Relaxed structures from a DFT study of these cases:
- B on Si's site with added H near the interface of Si3N4 on Si(001)
- B on Si's site near the interface of Si3N4 on Si(001)

They can include metastable forms and reference structures, such as a clean host or a free molecule. Learned potentials proposed many of the starting structures, and made any amorphous part.

A periodic cell (BH19N72Si162, charge -2), relaxed in r2SCAN:
254
Lattice="11.5491 0 0 0 11.5491 0 0.5542 0.4135 28.1478" pbc="T T T"
N 6.863 3.528 0.021
Si 6.57 8.943 0.045
N 11.4 5.023 0.084
N 6.556 10.631 0.113
H 0.13 5.972 0.302
N 4.043 3.927 0.459
N 4.159 0.212 0.564
Si 9.717 0.448 0.805
Si 9.924 4.551 0.982
Si 9.729 8.458 0.967
Si 2.484 3.457 1.148
Si 5.646 3.792 1.216
Si 2.55 11.511 1.236
Si 2.82 7.714 1.324
Si 5.647 11.405 1.412
Si 5.213 7.817 1.535
Si 9.97 2.36 2.224
Si 2.131 5.657 2.354
Si 9.773 6.383 2.378
Si 5.891 5.799 2.514
Si 9.642 10.188 2.48
Si 5.994 1.907 2.578
Si 2.165 9.623 2.574
Si 2.268 1.796 2.703
Si 5.72 9.658 2.92
Si 8.039 2.144 3.73
Si 0.186 6.044 3.714
Si 0.203 2.133 3.798
Si 7.88 6.035 3.78
Si 0.105 9.864 3.777
Si 3.972 5.76 3.898
Si 7.833 9.814 3.938
Si 4.146 1.917 4.057
Si 3.846 9.711 4.217
Si 0.185 4.093 5.123
Si 7.934 4.061 5.127
Si 0.168 0.203 5.204
Si 7.899 0.23 5.212
Si 0.165 7.909 5.169
Si 4.049 3.912 5.312
Si 3.949 7.685 5.339
Si 7.861 7.869 5.26
Si 4.009 0.1 5.489
Si 9.829 4.039 6.53
Si 9.802 0.147 6.596
Si 2.067 4.01 6.577
Si 6.026 4.01 6.569
Si 2.02 7.829 6.64
Si 5.935 7.819 6.619
Si 9.809 7.841 6.595
Si 6.025 0.149 6.668
Si 2.018 0.178 6.693
Si 9.795 2.114 7.902
Si 2.049 2.127 7.994
Si 5.997 2.102 7.958
Si 2.054 5.909 7.981
Si 5.97 5.907 7.975
Si 9.809 5.919 7.974
Si 5.968 9.739 7.991
Si 2.066 9.754 8.002
Si 9.801 9.764 7.986
Si 4.04 2.1 9.274
Si 7.91 2.135 9.327
Si 11.671 2.101 9.329
Si 4.01 5.935 9.304
Si 4.018 9.759 9.339
Si 7.876 5.919 9.355
Si 11.72 5.907 9.375
Si 7.87 9.749 9.374
Si 11.72 9.744 9.395
Si 4.02 0.169 10.634
Si 4.056 4.008 10.636
Si 7.86 0.196 10.652
Si 11.737 0.181 10.681
Si 11.69 3.982 10.72
Si 4.011 7.823 10.724
Si 7.852 4.026 10.763
Si 7.862 7.814 10.758
Si 11.722 7.799 10.775
Si 2.144 3.67 11.882
Si 2.126 0.247 12.033
Si 5.924 0.282 12
Si 9.791 11.682 11.983
Si 5.884 4.027 12.114
Si 9.796 4.056 12.105
Si 5.914 7.835 12.121
Si 9.787 7.784 12.126
Si 2.113 7.876 12.146
H 2.166 4.976 12.914
Si 9.799 2.058 13.297
Si 5.962 9.885 13.285
Si 9.791 9.768 13.368
Si 2.091 9.875 13.352
Si 5.67 2.133 13.505
Si 2.349 2.051 13.553
Si 5.857 5.915 13.558
Si 9.793 5.919 13.603
Si 2.131 6.269 13.888
Si 7.792 2.032 14.523
Si 11.775 2.046 14.586
Si 4.053 10.079 14.606
Si 7.853 9.758 14.682
Si 11.71 9.809 14.723
B 4.02 2.165 14.818
Si 7.792 5.854 14.924
Si 11.695 5.979 15.083
Si 4.073 5.945 15.193
Si 7.838 11.739 15.932
Si 4.003 0.478 16.02
Si 4.136 8.255 15.984
Si 11.644 11.757 16.03
Si 7.869 3.749 16.078
Si 11.724 3.8 16.106
Si 7.752 7.884 16.15
Si 11.814 8.034 16.283
Si 3.999 3.6 16.38
H 9.52 9.836 17.203
Si 9.676 0.699 17.283
Si 9.802 3.165 17.273
Si 9.707 8.348 17.32
Si 2.022 0.272 17.377
Si 2.37 8.713 17.392
Si 5.984 11.743 17.355
Si 5.897 8.574 17.478
Si 6.153 3.222 17.614
Si 1.842 3.311 17.704
N 6.024 10.183 18.184
N 2.14 10.282 18.26
N 6.281 1.564 18.453
N 1.634 1.653 18.485
N 2.782 7.46 18.552
H 6.393 6.704 18.805
N 5.671 7.419 18.768
N 9.814 4.012 18.87
N 6.648 4.346 18.931
N 1.359 4.535 18.928
H 11.585 7.196 18.9
H 6.764 10.175 18.895
N 4.03 5.121 19.436
Si 4.19 6.854 19.403
N 11.14 9.911 19.436
Si 9.934 11.179 19.394
Si 1.361 7.351 19.528
Si 8.229 4.08 19.65
Si 9.828 8.735 19.613
Si 11.348 4.261 19.739
Si 1.258 10.171 19.776
Si 0.791 1.383 20.036
N 8.764 10.1 20.139
N 10.679 0.882 20.239
Si 6.423 1.699 20.196
Si 5.38 4.316 20.173
Si 2.481 4.91 20.248
H 10.06 1.67 20.394
N 1.634 8.752 20.548
N 7.831 2.632 20.603
N 0.515 2.94 20.649
N 5.115 2.72 20.697
N 1.751 6.348 20.809
N 1.599 11.551 20.808
H 4.009 10.259 20.865
N 9.308 7.776 20.991
H 6.151 8.693 21.008
N 8.398 5.061 21.073
N 4.163 7.186 21.188
N 10.961 5.08 21.259
N 6.003 0.574 21.496
Si 2.583 7.737 21.519
H 6.521 5.808 21.598
Si 8.361 9.23 21.596
N 5.789 5.111 21.663
Si 9.603 6.159 21.669
N 6.632 9.228 21.731
N 3.093 4.389 21.807
N 3.998 10.406 21.876
Si 11.258 3.501 22.029
Si 8.307 3.6 21.976
Si 4.898 1.807 22.145
Si 4.291 5.714 22.203
Si 2.661 11.485 22.218
Si 5.712 10.584 22.278
N 3.184 1.585 22.36
N 9.793 2.791 22.37
H 11.601 8.751 22.458
Si 2.513 3.117 22.822
H 11.033 11.574 22.792
N 11.317 7.978 23.049
N 2.419 8.086 23.109
N 0.828 3.049 23.207
N 8.971 9.543 23.234
N 9.296 6.419 23.411
N 7.997 3.811 23.694
N 5.451 2.037 23.81
Si 9.825 8.086 23.823
N 2.11 10.845 23.801
N 10.901 11.525 23.803
N 8.233 0.947 23.851
Si 9.113 2.42 23.887
N 4.224 5.949 23.913
Si 1.115 7.437 23.928
N 6.062 10.827 23.992
N 1.364 5.794 24.091
H 4.449 7.926 24.22
Si 9.238 11.082 24.174
Si 2.681 9.254 24.308
Si 6.597 0.885 24.436
N 3.088 3.531 24.367
H 0.6 5.28 24.521
Si 8.397 5.326 24.468
Si 2.832 5.205 24.741
N 4.315 8.823 24.679
Si 11.993 2.746 24.829
Si 0.808 11.541 24.767
N 7.046 6.297 24.878
Si 5.499 5.638 25.013
N 10.285 2.513 25.058
Si 4.471 2.794 25.061
N 1.419 8.438 25.323
Si 5.571 9.769 25.274
N 1.3 1.488 25.525
N 10.107 8.394 25.548
N 5.244 4.136 25.785
N 8.817 10.834 25.849
N 11.952 4.083 25.897
N 9.118 4.881 26.002
N 11.894 10.715 26.139
N 6.586 1.006 26.182
Si 10.311 3.72 26.241
N 3.933 1.726 26.305
N 6.993 8.835 26.268
Si 11.673 9.036 26.256
Si 8.828 9.221 26.349
Si 6.776 7.074 26.436
N 2.82 5.335 26.483
N 4.755 10.576 26.506
N 5.2 6.515 26.565
Si 2.313 1.713 26.934
Si 5.044 0.629 26.994
H 4.057 10.028 26.99
Si 8.009 11.932 27.029
Si 4.448 5.058 27.069
Si 1.422 4.571 27.157
H 10.258 3.244 27.62
Si 8.591 5.078 27.676
N 7.801 6.58 27.676
Si 12.003 11.073 27.822
N 9.044 1.318 27.897
N 2.065 3.177 27.929
H 2.989 8.308 28.041
N 11.612 9.241 28.018
N 2.045 11.878 27.985
H 7.759 2.974 28.118
H 8.389 7.308 28.072
N 8.852 8.997 28.057

A periodic cell (BH19N72Si162, charge -1, net moment 1 μB), relaxed in r2SCAN:
254
Lattice="11.5491 0 0 0 11.5491 0 0.5542 0.4135 28.1478" pbc="T T T"
N 6.866 3.532 0.026
Si 6.566 8.948 0.04
N 11.404 5.029 0.088
N 6.559 10.636 0.117
H 0.122 5.986 0.282
N 4.044 3.937 0.463
N 4.163 0.221 0.57
Si 9.718 0.455 0.799
Si 9.925 4.561 0.977
Si 9.721 8.467 0.969
Si 2.486 3.462 1.144
Si 5.647 3.801 1.214
Si 2.554 11.518 1.236
Si 2.827 7.723 1.33
Si 5.653 11.414 1.411
Si 5.222 7.832 1.548
Si 9.973 2.37 2.217
Si 2.134 5.666 2.352
Si 9.776 6.39 2.38
Si 5.895 5.808 2.517
Si 9.639 10.201 2.486
Si 6 1.918 2.577
Si 2.174 9.635 2.577
Si 2.275 1.807 2.702
Si 5.728 9.677 2.932
Si 8.044 2.162 3.729
Si 0.192 6.058 3.711
Si 0.21 2.151 3.785
Si 7.884 6.051 3.785
Si 0.11 9.878 3.77
Si 3.975 5.773 3.897
Si 7.837 9.846 3.962
Si 4.153 1.931 4.056
Si 3.851 9.733 4.223
Si 0.193 4.107 5.117
Si 7.941 4.077 5.128
Si 0.184 0.224 5.185
Si 7.907 0.27 5.232
Si 0.174 7.926 5.16
Si 4.056 3.926 5.309
Si 3.959 7.702 5.332
Si 7.869 7.887 5.263
Si 4.016 0.123 5.494
Si 9.842 4.055 6.529
Si 9.838 0.18 6.591
Si 2.073 4.029 6.574
Si 6.029 4.028 6.571
Si 2.031 7.848 6.631
Si 5.942 7.84 6.617
Si 9.823 7.86 6.589
Si 2.025 0.204 6.691
Si 6.021 0.188 6.688
Si 9.841 2.137 7.916
Si 2.054 2.15 7.997
Si 5.987 2.143 7.991
Si 2.064 5.928 7.975
Si 5.98 5.927 7.971
Si 9.83 5.934 7.967
Si 2.08 9.776 7.988
Si 5.983 9.765 7.985
Si 9.835 9.795 7.968
Si 7.938 2.125 9.302
Si 4.018 2.151 9.313
Si 4.021 5.949 9.299
Si 7.894 5.928 9.334
Si 4.03 9.789 9.322
Si 7.904 9.78 9.339
Si 11.705 2.148 9.368
Si 0.186 5.915 9.375
Si 0.193 9.766 9.385
Si 4.022 0.19 10.632
Si 7.871 0.204 10.651
Si 11.749 0.196 10.678
Si 7.904 4.012 10.712
Si 4.008 4.067 10.701
Si 4.022 7.849 10.696
Si 7.918 7.849 10.698
Si 11.76 4.037 10.791
Si 11.752 7.82 10.761
Si 2.136 0.262 12.036
Si 5.923 0.289 12.003
Si 5.942 3.968 12.029
Si 5.972 7.89 12.023
Si 9.804 11.684 11.981
Si 9.812 4.056 12.1
Si 2.139 7.831 12.143
Si 9.81 7.79 12.108
Si 2.158 4.024 12.171
Si 9.807 2.058 13.296
Si 6.173 5.914 13.284
Si 2.082 9.862 13.337
Si 5.966 9.882 13.284
Si 9.799 9.763 13.358
Si 2.346 2.104 13.543
Si 5.673 2.137 13.512
Si 2.112 5.923 13.617
Si 9.815 5.92 13.588
H 4.933 5.814 14.313
Si 7.797 2.02 14.517
Si 11.779 2.025 14.591
Si 4.039 10.04 14.597
Si 7.858 9.749 14.674
Si 11.71 9.785 14.719
B 4.006 2.156 14.822
Si 7.848 5.844 14.914
Si 11.75 5.924 14.995
Si 3.643 5.875 15.444
Si 7.835 11.728 15.926
Si 3.993 0.454 16.018
Si 4.069 8.215 15.993
Si 11.64 11.732 16.026
Si 7.851 3.735 16.071
Si 11.715 3.79 16.1
Si 7.743 7.873 16.134
Si 11.83 7.98 16.25
Si 3.945 3.56 16.431
H 9.585 9.788 17.144
Si 9.673 0.683 17.279
Si 9.787 3.157 17.268
Si 9.72 8.298 17.298
Si 5.974 11.72 17.347
Si 2.342 8.703 17.414
Si 2.004 11.8 17.389
Si 5.87 8.532 17.454
Si 6.137 3.202 17.617
Si 1.813 3.276 17.722
N 6.004 10.146 18.148
N 2.119 10.267 18.273
N 6.273 1.54 18.449
N 1.599 1.624 18.494
N 2.763 7.455 18.57
H 6.374 6.677 18.797
N 5.652 7.393 18.754
N 9.802 3.997 18.865
N 6.636 4.327 18.926
N 1.345 4.513 18.935
H 11.57 7.18 18.914
H 6.736 10.126 18.868
N 4.016 5.108 19.434
Si 4.174 6.84 19.409
N 11.126 9.893 19.434
Si 9.917 11.158 19.392
Si 1.344 7.338 19.548
Si 9.817 8.713 19.602
Si 8.217 4.064 19.65
Si 11.332 4.242 19.743
Si 1.238 10.156 19.793
Si 0.763 1.359 20.05
N 8.741 10.073 20.115
Si 6.413 1.682 20.197
Si 5.366 4.3 20.172
N 10.651 0.857 20.25
Si 2.47 4.895 20.253
H 10.031 1.641 20.421
N 7.82 2.619 20.604
N 1.614 8.738 20.566
N 5.102 2.703 20.691
N 0.493 2.92 20.653
N 1.743 6.332 20.82
N 1.578 11.535 20.822
H 3.998 10.247 20.87
N 9.299 7.761 20.983
H 6.134 8.672 21.023
N 8.388 5.049 21.07
N 4.155 7.175 21.19
N 10.95 5.067 21.259
N 5.994 0.561 21.498
Si 2.576 7.725 21.53
H 6.515 5.79 21.592
Si 8.35 9.216 21.589
N 5.781 5.096 21.657
Si 9.593 6.147 21.666
N 6.622 9.217 21.733
N 3.088 4.375 21.809
N 3.988 10.395 21.882
Si 11.246 3.49 22.035
Si 8.294 3.59 21.978
Si 4.887 1.795 22.145
Si 4.285 5.701 22.204
Si 2.651 11.474 22.226
Si 5.702 10.573 22.282
N 3.173 1.574 22.363
N 9.781 2.781 22.374
H 11.6 8.744 22.459
Si 2.505 3.107 22.827
H 11.031 11.567 22.795
N 11.313 7.973 23.051
N 2.416 8.076 23.119
N 0.819 3.043 23.211
N 8.966 9.539 23.225
N 9.288 6.415 23.407
N 7.988 3.809 23.698
N 5.443 2.031 23.809
Si 9.819 8.083 23.82
N 2.104 10.838 23.81
N 10.896 11.521 23.806
N 8.225 0.942 23.851
Si 9.103 2.416 23.892
N 4.22 5.942 23.912
Si 1.108 7.43 23.934
N 6.055 10.821 23.996
N 1.358 5.787 24.092
H 4.442 7.923 24.233
Si 9.232 11.078 24.169
Si 2.673 9.246 24.317
Si 6.59 0.88 24.435
N 3.081 3.525 24.371
H 0.594 5.271 24.518
Si 8.391 5.325 24.466
Si 2.827 5.199 24.74
N 4.307 8.819 24.692
Si 11.985 2.741 24.833
Si 0.802 11.537 24.771
N 7.043 6.299 24.88
Si 5.496 5.636 25.012
N 10.276 2.511 25.063
Si 4.468 2.792 25.06
N 1.411 8.43 25.331
Si 5.563 9.769 25.28
N 1.294 1.484 25.531
N 10.101 8.393 25.549
N 5.241 4.134 25.786
N 8.814 10.834 25.849
N 11.946 4.079 25.902
N 9.114 4.886 26.002
N 11.89 10.712 26.145
N 6.582 1.006 26.182
Si 10.304 3.721 26.242
N 3.929 1.727 26.309
N 6.988 8.837 26.278
Si 11.667 9.034 26.26
Si 8.825 9.222 26.349
Si 6.771 7.073 26.438
N 2.817 5.333 26.483
N 4.755 10.577 26.517
N 5.196 6.515 26.566
Si 2.31 1.714 26.936
Si 5.043 0.632 26.996
H 4.044 10.034 26.991
Si 8.007 11.935 27.025
Si 4.446 5.059 27.066
Si 1.419 4.572 27.156
H 10.248 3.254 27.625
Si 8.589 5.084 27.674
N 7.794 6.582 27.683
Si 12.002 11.074 27.823
N 9.041 1.322 27.897
N 2.063 3.179 27.935
H 2.999 8.319 28.047
N 11.608 9.244 28.027
N 2.044 11.88 27.991
H 7.759 2.978 28.12
H 8.386 7.312 28.069
N 8.849 9 28.06

A periodic cell (BH19N72Si162, charge -1, net moment 1 μB), relaxed in r2SCAN:
254
Lattice="11.5491 0 0 0 11.5491 0 0.5542 0.4135 28.1478" pbc="T T T"
N 6.864 3.527 0.027
Si 6.567 8.943 0.038
N 11.404 5.023 0.091
N 6.559 10.631 0.118
H 0.116 5.983 0.283
N 4.041 3.932 0.464
N 4.159 0.214 0.569
Si 9.717 0.45 0.801
Si 9.924 4.551 0.978
Si 9.725 8.461 0.965
Si 2.482 3.456 1.146
Si 5.644 3.793 1.216
Si 2.55 11.513 1.236
Si 2.816 7.714 1.327
Si 5.648 11.405 1.411
Si 5.213 7.822 1.537
Si 9.968 2.36 2.221
Si 2.127 5.657 2.354
Si 9.771 6.382 2.378
Si 5.888 5.801 2.514
Si 9.638 10.189 2.482
Si 5.993 1.908 2.578
Si 2.165 9.626 2.577
Si 2.268 1.798 2.705
Si 5.718 9.661 2.924
Si 8.037 2.146 3.73
Si 0.182 6.045 3.714
Si 0.201 2.134 3.796
Si 7.877 6.039 3.78
Si 0.101 9.865 3.776
Si 3.969 5.762 3.897
Si 7.83 9.818 3.944
Si 4.146 1.917 4.059
Si 3.844 9.717 4.221
Si 0.18 4.094 5.122
Si 7.93 4.065 5.124
Si 0.165 0.205 5.201
Si 7.895 0.236 5.213
Si 0.161 7.911 5.165
Si 4.048 3.914 5.309
Si 3.949 7.688 5.334
Si 7.858 7.87 5.26
Si 4.007 0.104 5.494
Si 9.824 4.042 6.53
Si 9.799 0.149 6.597
Si 2.063 4.013 6.572
Si 6.022 4.013 6.569
Si 2.02 7.834 6.633
Si 5.933 7.822 6.618
Si 9.807 7.843 6.594
Si 2.015 0.183 6.693
Si 6.023 0.153 6.673
Si 9.789 2.116 7.905
Si 2.041 2.132 7.991
Si 5.994 2.109 7.962
Si 2.053 5.913 7.974
Si 5.968 5.912 7.976
Si 9.808 5.92 7.975
Si 5.969 9.741 7.993
Si 2.066 9.756 7.998
Si 9.803 9.764 7.99
Si 4.034 2.105 9.27
Si 7.904 2.135 9.332
Si 11.663 2.102 9.323
Si 4.005 5.939 9.3
Si 4.018 9.763 9.333
Si 7.874 5.92 9.354
Si 11.722 5.905 9.37
Si 7.871 9.748 9.377
Si 11.724 9.742 9.392
Si 4.019 0.173 10.628
Si 4.05 4.013 10.635
Si 7.86 0.196 10.653
Si 11.734 0.18 10.675
Si 11.683 3.983 10.718
Si 4.015 7.827 10.72
Si 7.849 4.032 10.764
Si 7.865 7.813 10.757
Si 11.725 7.798 10.774
Si 2.134 3.68 11.891
Si 2.126 0.247 12.026
Si 5.92 0.282 11.999
Si 9.793 11.68 11.982
Si 5.878 4.025 12.117
Si 9.793 4.055 12.11
Si 5.916 7.835 12.119
Si 9.79 7.786 12.126
Si 2.118 7.88 12.144
H 2.167 4.982 12.898
Si 9.8 2.055 13.297
Si 2.084 9.881 13.347
Si 5.961 9.885 13.286
Si 9.791 9.767 13.368
Si 2.351 2.05 13.549
Si 5.672 2.129 13.505
Si 5.861 5.917 13.56
Si 9.798 5.921 13.605
Si 2.146 6.272 13.886
Si 7.793 2.03 14.521
Si 11.777 2.042 14.583
Si 4.048 10.077 14.602
Si 7.852 9.756 14.682
Si 11.707 9.806 14.722
B 4.023 2.162 14.814
Si 7.797 5.852 14.925
Si 11.707 5.974 15.076
Si 4.081 5.94 15.196
Si 7.841 11.739 15.93
Si 4.007 0.475 16.019
Si 4.139 8.256 15.985
Si 11.647 11.754 16.029
Si 7.871 3.746 16.077
Si 11.728 3.797 16.103
Si 7.756 7.883 16.15
Si 11.814 8.031 16.284
Si 4.003 3.597 16.382
H 9.538 9.831 17.181
Si 9.68 0.696 17.283
Si 9.803 3.165 17.272
Si 9.711 8.343 17.322
Si 2.024 0.269 17.379
Si 2.372 8.707 17.396
Si 5.988 11.741 17.357
Si 5.9 8.572 17.479
Si 6.157 3.218 17.617
Si 1.844 3.308 17.708
N 6.032 10.18 18.179
N 2.141 10.278 18.255
N 6.284 1.562 18.451
N 1.635 1.651 18.481
N 2.78 7.453 18.549
H 6.393 6.701 18.802
N 5.668 7.414 18.761
N 9.817 4.01 18.866
N 6.65 4.344 18.928
N 1.361 4.532 18.925
H 11.586 7.192 18.898
H 6.764 10.173 18.898
N 4.032 5.117 19.433
Si 4.19 6.849 19.403
N 11.142 9.909 19.432
Si 9.936 11.176 19.397
Si 1.361 7.347 19.53
Si 9.829 8.734 19.617
Si 8.231 4.078 19.65
Si 11.35 4.259 19.74
Si 1.259 10.168 19.776
Si 0.793 1.381 20.037
N 8.765 10.099 20.139
N 10.681 0.882 20.235
Si 6.425 1.697 20.199
Si 5.381 4.314 20.174
Si 2.484 4.906 20.25
H 10.061 1.668 20.398
N 1.636 8.749 20.544
N 7.834 2.631 20.601
N 0.518 2.939 20.648
N 5.117 2.718 20.696
N 1.753 6.344 20.809
N 1.602 11.549 20.805
H 4.011 10.256 20.867
N 9.308 7.774 20.99
H 6.147 8.683 21.019
N 8.4 5.059 21.071
N 4.164 7.184 21.186
N 10.963 5.078 21.258
N 6.005 0.572 21.498
Si 2.585 7.736 21.52
H 6.523 5.807 21.596
Si 8.361 9.229 21.599
N 5.792 5.11 21.661
Si 9.604 6.157 21.669
N 6.633 9.227 21.732
N 3.097 4.387 21.807
N 3.999 10.405 21.878
Si 11.26 3.499 22.03
Si 8.308 3.599 21.976
Si 4.899 1.806 22.146
Si 4.293 5.712 22.204
Si 2.663 11.484 22.219
Si 5.712 10.583 22.28
N 3.184 1.584 22.359
N 9.794 2.788 22.37
H 11.601 8.757 22.466
Si 2.514 3.116 22.824
H 11.032 11.576 22.795
N 11.317 7.978 23.048
N 2.419 8.085 23.109
N 0.829 3.048 23.208
N 8.971 9.542 23.235
N 9.296 6.418 23.411
N 7.998 3.811 23.694
N 5.45 2.037 23.811
Si 9.825 8.085 23.823
N 2.11 10.845 23.802
N 10.901 11.525 23.805
N 8.233 0.946 23.853
Si 9.114 2.419 23.888
N 4.225 5.949 23.913
Si 1.115 7.435 23.928
N 6.062 10.827 23.995
N 1.364 5.793 24.09
H 4.447 7.926 24.226
Si 9.238 11.082 24.175
Si 2.68 9.253 24.309
Si 6.597 0.885 24.437
N 3.087 3.53 24.369
H 0.6 5.279 24.519
Si 8.397 5.326 24.467
Si 2.832 5.204 24.741
N 4.313 8.823 24.684
Si 11.993 2.746 24.83
Si 0.809 11.541 24.768
N 7.048 6.298 24.881
Si 5.5 5.638 25.014
N 10.285 2.513 25.059
Si 4.472 2.795 25.062
N 1.418 8.437 25.323
Si 5.568 9.771 25.276
N 1.299 1.488 25.528
N 10.107 8.394 25.55
N 5.244 4.136 25.789
N 11.952 4.084 25.898
N 8.819 10.835 25.853
N 9.117 4.881 26.004
N 11.895 10.715 26.141
N 6.585 1.006 26.185
Si 10.31 3.721 26.241
N 3.932 1.729 26.309
N 6.993 8.836 26.275
Si 11.673 9.036 26.256
Si 8.829 9.222 26.349
Si 6.776 7.073 26.438
N 2.819 5.335 26.484
N 4.757 10.577 26.513
N 5.2 6.516 26.568
Si 2.312 1.714 26.935
Si 5.043 0.63 26.995
H 4.048 10.031 26.985
Si 8.008 11.933 27.029
Si 4.447 5.06 27.069
Si 1.421 4.573 27.156
H 10.26 3.248 27.622
Si 8.589 5.078 27.675
N 7.798 6.579 27.683
Si 12.003 11.073 27.821
N 9.04 1.321 27.902
N 2.063 3.178 27.934
H 2.983 8.306 28.045
N 11.611 9.242 28.022
N 2.043 11.88 27.99
H 7.758 2.973 28.122
H 8.392 7.307 28.069
N 8.85 8.996 28.06
